Computed values

C6H18Cl4P2Re (No. 14)
functional: r2SCAN+rVV10
average QTAIM charge of Re: 1.57 e
average QTAIM charge of C: -0.70 e
average QTAIM charge of P: 1.84 e
average QTAIM charge of H: 0.07 e
average QTAIM charge of Cl: -0.56 e

RbBiS2 (No. 166)
functional: r2SCAN+rVV10 shifted to the HSE06 gap
computed blueshift of the absorption onset from the bandgap: 0.64 eV
direct absorption onset at α = 10 μm⁻¹: 2.96 eV
absorption coefficient at 589 nm from direct transitions: 0.00 per μm
ideal solar cell efficiency η (thickness L = 0.5 μm, direct absorption): 7.6 %

YGeF7 (No. 14)
functional: HSE06
computed Eg: 8.7 eV

Ta3RuRh2 (No. 74)
functional: r2SCAN
average interband contribution to Im(ε) in the 800–2500 nm range: 31

La2YRh4Ga3 (No. 115)
functional: r2SCAN
average QTAIM charge of La: 1.56 e
average QTAIM charge of Y: 1.53 e
average QTAIM charge of Rh: -1.16 e
average QTAIM charge of Ga: 0.00 e

Zr4Ni3Rh (No. 25)
functional: r2SCAN
reflectance at a wavelength of 450 nm: 50 %
reflectance at a wavelength of 550 nm: 54 %
reflectance at a wavelength of 633 nm: 56 %
reflectance at a wavelength of 650 nm: 57 %

Ag2CoSn3Se8 (No. 166)
functional: r2SCAN
ρλ figure of merit along the worst transport axis: 130 ×10⁻¹⁶ Ω m²
charge-current spin polarization Pj: 98 %

Li3AgAt4 (No. 121)
functional: r2SCAN with spin–orbit coupling
SOC-induced valence-band spin splitting: 0.00 meV
conduction-band spin splitting: 0.00 meV
linear spin-splitting coefficient of the conduction band: 0.09 eV Å

Cu2TiF8 (C2/m)
functional: r2SCAN+U+rVV10
⟨V_Bader⟩(Cu): 9.2 Å^3
⟨V_Bader⟩(Ti): 6.5 Å^3
⟨V_Bader⟩(F): 13.1 Å^3

Cm4TiO4Se4 (No. 12)
functional: r2SCAN
valence-band separation Ev1 − Ev2 within the VBM spin channel: 0.09 eV

NaAc3Co2O9 (No. 150)
functional: r2SCAN+U shifted to the HSE06 gap
computed blueshift of the absorption onset from the bandgap: 0.29 eV
direct absorption onset at α = 10 μm⁻¹: 2.83 eV
absorption coefficient at 589 nm from direct transitions: 0.00 per μm
ideal solar cell efficiency η (thickness L = 0.5 μm, direct absorption): 9.1 %

MnCu5Al6 (No. 71)
functional: r2SCAN
Vzz(Mn): 1.78 ×10²¹ V/m²
manganese electric field gradient (EFG) asymmetry parameter: 0.76
Mn NQCC (absolute value): 14.2 MHz
maximum manganese nuclear quadrupole resonance (NQR) frequency: 3.90 MHz

Ba6Te3SI2 (No. 12)
functional: r2SCAN+rVV10
ρλ figure of merit along the worst transport axis: 41.4 ×10⁻¹⁶ Ω m²

Hf4SnC2Sb (No. 187)
functional: r2SCAN
ρλ figure of merit along the worst transport axis: 35.3 ×10⁻¹⁶ Ω m²

CsTlGa2Br8 (No. 148)
functional: r2SCAN+rVV10
⟨V_Bader⟩(Cs): 39.2 Å^3
⟨V_Bader⟩(Tl): 33.6 Å^3
⟨V_Bader⟩(Ga): 12.7 Å^3
⟨V_Bader⟩(Br): 40.1 Å^3

Sc3Au2Zn9 (Immm)
functional: r2SCAN
n(Sc 3d) per atom summed over filled states: 2.2
centre of gravity of the occupied Sc 3d states with respect to the Fermi energy: -1.66 eV
n(Au 5d) per atom summed over filled states: 9.7
centre of gravity of the occupied Au 5d states with respect to the Fermi energy: -5.26 eV
n(Zn 3d) per atom summed over filled states: 10
centre of gravity of the occupied Zn 3d states with respect to the Fermi energy: -7.47 eV

SrMgPtGa2 (Imm2)
functional: r2SCAN
average QTAIM charge of Sr: 1.39 e
average QTAIM charge of Mg: 1.50 e
average QTAIM charge of Pt: -1.87 e
average QTAIM charge of Ga: -0.51 e

V2Ni3Ru3 (Pmmm)
functional: r2SCAN
Vzz(V): 0.83 ×10²¹ V/m²
vanadium electric field gradient (EFG) asymmetry parameter: 0.84
V NQCC (absolute value): 1.04 MHz
maximum vanadium nuclear quadrupole resonance (NQR) frequency: 0.207 MHz

Sc4Pd15In (P4/mmm)
functional: r2SCAN
Vzz(In): 0.24 ×10²¹ V/m²
indium electric field gradient (EFG) asymmetry parameter: 0.00
In NQCC (absolute value): 4.41 MHz
maximum indium nuclear quadrupole resonance (NQR) frequency: 0.735 MHz

dipotassium hexabromoosmate (K2OsBr6) (No. 12)
functional: r2SCAN+rVV10
conduction-band density-of-states effective mass: 6.3 m_0
effective density of states in the conduction band at room temperature: 4e+20 cm^-3
energy separation to the next conduction band of the same spin: 0.00 eV
hole effective mass mp*: 2.2 m_0
valence band DOS mass: 3.5 m_0
effective density of states at the valence band edge at room temperature: 1.6e+20 cm^-3

YMg3 (No. 221)
functional: r2SCAN
reflectance at a wavelength of 450 nm: 43 %
reflectance at a wavelength of 550 nm: 49 %
reflectance at a wavelength of 633 nm: 57 %
reflectance at a wavelength of 650 nm: 59 %

PdAg2Zn3 (No. 123)
functional: r2SCAN
unscreened plasma frequency: 8.29 eV
Fermi velocity vF (rms): 11.8 ×10⁵ m/s
ρ·λ: 8.72 ×10⁻¹⁶ Ω m²
ωp,min: 7.90 eV
plasma frequency along the direction where it is highest: 8.48 eV
ρ × λ (best axis): 8.22 ×10⁻¹⁶ Ω m²

KYGeCl6 (No. 163)
functional: r2SCAN+rVV10 shifted to the HSE06 gap
n(E ⊥ c) at 589 nm: 1.88
refractive index at 589 nm for light polarized along c: 1.82

C2H4AgN3S2 (No. 14)
functional: HSE06
computed Eg (direct): 3.73 eV
computed energy gap including spin-orbit interaction: 3.71 eV